r2SCAN meta-GGA run on interfacial diffusion of Zr at the Cu(111)/α-Al2O3(0001) coincidence interface with Al termination, commensurate 13:4 interface supercell, rotated 13.9°, Al2O3 strained -4.2%/-4.2% (remark: this method missed its lab check; an idealized interface; metastable, as the host can rebuild around the defect; the cell's two interfaces act on each other across the thin layer) finished: activation energy for migration of the Zr interstitial or interstitialcy along [-101] = 1.50 eV, activation energy for migration of the Zr interstitial or interstitialcy along [1-21] = 1.50 eV